First-principles data

* NaEuAsS4 in Ama2: r2SCAN+U, with Eu²⁺ and U = 5 eV electronic band gap from Hubbard-corrected r2SCAN with 4f states included 1.39 eV
* Na11Zn4As3 in P-6m2: PBE volume 25 Å³/atom
* Na2MnO3 in C2/m, double counting: following, kelvin: 600: PBEsol+DMFT at 600 K DMFT magnetic-ion character of the band-edge states (lesser of the two edge values, 0 if there is no gap or a broad band defines it) 63 %, mean persistent Mn moment (DMFT) 3.0 μB
* Ba2Cu2Te2Se in R-3m: PBE magnetic moment per atom 0.0 Bohr magnetons per atom
* TiGe2O6 in P42/mnm: r2SCAN ΔHf -2.3 eV atom⁻¹
* Na2Co2O5 in Ccc2: r2SCAN+rVV10 maximum local moment m_max 2.68 μB, spontaneous magnetization 0.00 T, energy advantage of parallel spin alignment over the best alternative arrangement -567 meV per magnetic atom
* RbNa2ScF6 in R3: r2SCAN calculated Eg^dir 7.70 eV
* Au2CuSn in P6_3/mmc: r2SCAN mass per unit volume 12.93 g/cc, E_coh per atom 3.49 eV atom⁻¹, D(EF) 0.314 per eV per atom
* BaAgAs in P63/mmc: HSE06 calculated Eg^dir 0.61 eV
* K2CoFeO4 in I-4, element: Co: PBEsol+U+V (U and V by linear response) largest atomic magnetic moment from PBEsol+U+V 3.55 μB
* Yb2PtS4 in Cmmm: r2SCAN mass per unit volume 6.97 g/cc, formation energy with respect to competing phases 103 meV per atom, E_coh per atom 4.63 eV atom⁻¹, D(EF) 0.76 per eV per atom
* MgBeH4 in C2221: HSE06 magnetic moment per atom 0.0 Bohr magnetons per atom
* MnO2 in C2/m: r2SCAN+U mass per unit volume 3.93 g/cc, formation energy with respect to competing phases 19 meV per atom [expt.: MnO2 (phase not stated): density = 4.83 g/cm³ (293 K)]
* Cr7O12 in P1: r2SCAN+U ΔHf -2.2 eV atom⁻¹
* Mn3Ni3SbAs2 in P-62m: r2SCAN (remark: the magnetic order is undecided) magnetic moment per atom 1.3 Bohr magnetons per atom
* Lu2MgS4 in Fd-3m: PBE magnetic moment per atom 0.0 Bohr magnetons per atom
* Fe2Co2N in P4/mmm: PBE magnetic moment per atom 1.6 Bohr magnetons per atom
* Mn3Pd2F10 in P-42_1m: r2SCAN+U volume 14 Å³/atom
* Eu3IBrF4 in I4mm: r2SCAN+rVV10 volume 21 Å³/atom
* RbNaIrO4 in P-1, transition: Néel: r2SCAN fit to orders, Monte Carlo T_N from exchange constants fitted to spin-configuration energies 127 K
* Zn2In2S5 in P6_3mc: r2SCAN+rVV10 first-stage gravimetric sulfur release capacity 6.2 %
* Y2Co2Ga in Immm, no spin: r2SCAN mass per unit volume 6.70 g/cc, E_coh per atom 4.37 eV atom⁻¹, D(EF) 0.897 per eV per atom
* VBr3 in R-3: r2SCAN+rVV10 energy separation between spin-up and spin-down conduction band minima 0.00 eV
* NaGdF4 in I4_1/a: PBE magnetic moment per atom 1.2 Bohr magnetons per atom
* LiNbO3-type PbNiO3: r2SCAN+rVV10 ΔHf -1.1 eV atom⁻¹
* BaFe4P12 in Im-3: r2SCAN magnetic moment per atom 0.1 Bohr magnetons per atom
* ScMn3FeIr5 in I4_1md: r2SCAN maximum local moment m_max 3.62 μB, energy advantage of parallel spin alignment over the best alternative arrangement -271 meV per magnetic atom
* BaSr2IrO5 in Immm: r2SCAN bulk elastic modulus 124 GPa
* K2NiMnCl6 in P2_1/m: r2SCAN+U+rVV10 ΔHf -1.7 eV atom⁻¹
* MnMoBr5 in C2/m: r2SCAN+U+rVV10 ΔHf -1.0 eV atom⁻¹
* CsBCl4 in P4_2/nmc: HSE06 calculated E_gap 6.8 eV
* Rb3CoF6 in C2/m: r2SCAN+U mass per unit volume 3.86 g/cc, formation energy with respect to competing phases 20 meV per atom